Simulation summary

When Ir2TlP2 [I4/mmm] is calculated with r²SCAN+rVV10, the net spin moment is 0.00 μ_B/atom.

When Y2Ti5N8 [P-1] is calculated with DFT (r2SCAN), the net spin moment is 0.00 μ_B/atom.

We ran DFT (r2SCAN) on Zr5CuSn3 [P6_3/mcm] and found that its net spin moment is 0.00 μ_B/atom.

We ran DFT-PBEsol on LaIr4B4 [P4_2/n] and found that its net spin moment is 0.00 μ_B/atom.

When ReMnRh2 [P4/mmm] is calculated with DFT (r2SCAN), the net spin moment is 0.00 μ_B/atom.

When Ca2IrIn [Fm-3m] is calculated with DFT-PBE, the net spin moment is 0.00 μ_B/atom.

When HgNbS2 [P-6m2] is calculated with DFT-PBE, the net spin moment is 0.00 μ_B/atom.

We ran r²SCAN+rVV10 on ScGa3P4 [I-42m] and found that its net spin moment is 0.00 μ_B/atom.

When PdHf2Te2 [I4/mmm] is calculated with DFT (r2SCAN), the net spin moment is 0.00 μ_B/atom.

We ran BEEF-vdW on LiBa2P [P6_3/mmc] and found that its net spin moment is 0.13 μ_B/atom.

We ran DFT (r2SCAN) on BaCuGe [Pnma] and found that its net spin moment is 0.00 μ_B/atom.

We ran DFT (r2SCAN) on ThMn2Si2 [I4/mmm] and found that its net spin moment is 0.00 μ_B/atom.

When SrUO4 [Pbcm] is calculated with r²SCAN+rVV10, the net spin moment is 0.00 μ_B/atom.

We ran r²SCAN+rVV10 on CuNbTe2 [P6_3mc] and found that its net spin moment is 0.00 μ_B/atom.

We ran DFT (r2SCAN) on Rh3CuSn2 [P-3m1] and found that its net spin moment is 0.00 μ_B/atom.

We ran DFT (r2SCAN) on CaPd6Tl [Pmma] and found that its net spin moment is 0.00 μ_B/atom.

When PbTi2SnO6 [R3] is calculated with r²SCAN+rVV10, the net spin moment is 0.00 μ_B/atom.

When body-centered tetragonal erbium rhodium boride is calculated with DFT (r2SCAN) (remark: 4f moments left out), the net spin moment is 0.00 μ_B/atom. When ErRh4B4 (P42/nmc) is measured, the saturation moment per atom is 0.944 μB (saturation moment, printed per Er).

We ran r²SCAN+rVV10 on TlSc2InS4 [P-6m2] and found that its net spin moment is 0.00 μ_B/atom.

We ran r²SCAN+rVV10 on lithium hafnium chloride [P-31m] and found that its net spin moment is 0.00 μ_B/atom.

When YbCu2 [P63/mmc] is calculated with DFT (r2SCAN), the net spin moment is 0.00 μ_B/atom.

When LiTh2CCl2 [P-3m1] is calculated with DFT (r2SCAN), the net spin moment is 0.00 μ_B/atom.

When HfVP [I4/mmm] is calculated with DFT (r2SCAN), the net spin moment is 0.00 μ_B/atom.

We ran r²SCAN+rVV10 on CaBiHgO3 [P-3m1] and found that its net spin moment is 0.00 μ_B/atom.